Simulation summary

Q: What does rev-vdW-DF2 give for the reaction CH3OH* + O* → CH3O* + OH* on Mo(321) (remark: this method missed its lab check; a lower minimum lies just before the saddle; no saddle was found on the path; the top lies below the separated reactants or products)?
A: The activation energy along the proposed path, from separately adsorbed reactants is -0.10 eV.